Computed values

## the third transition state in the aqueous cleavage of the Zr-O bond of Zr(OH)3-OZr(OH)3 (a cluster model of ZrO2) by HF2⁻ with NH4⁺, 3 further explicit waters, etchant at 1 mol/L, its parts already together, a path on which the metal first binds the new group; at this point: 2 H transfers
B3LYP-D4/C-PCM results
Zr-O distance (bond to the leaving group): 2.086 Å
magnitude of the imaginary frequency: 421 cm-1

## the fourth transition state in the aqueous cleavage of the Zr-O bond of ZrF3-OZr(OH)3 (a cluster model of ZrO2) by H2O2 (keeping its O-O bond), 3 further explicit waters, etchant at 1 mol/L, a path on which the metal first binds the new group; at this point: Zr-O breaks
B3LYP-D4/C-PCM results
Zr-O distance (bond to the leaving group): 2.974 Å
magnitude of the imaginary frequency: 112 cm-1

## first-formed intermediate in the aqueous reaction of HF$_{2}$⁻ with the ZrO$_{2}$ model cluster Zr(OH)$_{3}$-OZr(OH)$_{3}$ that breaks the zirconium–oxygen bond, no further explicit waters, etchant at 1 mol/L, a path on which the metal first binds the new group; at this point: with the bond whole and a new group other than water on the metal
B3LYP-D4/C-PCM results
Zr-O distance (bond to the leaving group): 1.979 Å
Zr-F distance (new bond): 2.001 Å
angle between the new bond and the bond to the leaving group: 99 degrees

## the second intermediate in the aqueous cleavage of the Zr-O bond of Zr(OSiH3)2(OH)-OSiH3 (a cluster model of a silicate of Zr) by HF, 3 further explicit waters, etchant at 1 mol/L, a path on which the metal first binds the new group; at this point: with the bond whole and a new group other than water on the metal
B3LYP-D4/C-PCM results
Zr-O distance (bond to the leaving group): 2.334 Å
Zr-F distance (new bond): 2.049 Å
angle between the new bond and the bond to the leaving group: 82 degrees

## the first intermediate in the aqueous cleavage of the Zr-O bond of ZrF3-OSi(OH)3 (a cluster model of a silicate of Zr) by HF, 3 further explicit waters, etchant at 1 mol/L, a path on which the metal first binds the new group; at this point: with the bond whole and a new group other than water on the metal
B3LYP-D4/C-PCM results
Zr-O distance (bond to the leaving group): 2.047 Å